Computed values

crystal & case & method & remark & Mg 2p3/2 binding energy (referenced to the vacuum level of the adsorbate-free surface, calibrated to one measured line) [eV] \\
\hline
bare MgO(100) & surface Mg atom (bonded to 5 O, and to O of the adsorbate; 0.1 Å above the adsorbate-free surface's top heavy atom) beside intact adsorbed hexafluoroacetylacetone (enol), coverage 0.71 per nm² & HSE06 ΔSCF on r2SCAN+rVV10 geometries & its lab check passed, but had no case like this; its calibration, in a metal, may not carry over; at best metastable, as a reacted form is lower; a bond of the surface opens & 53.81 \\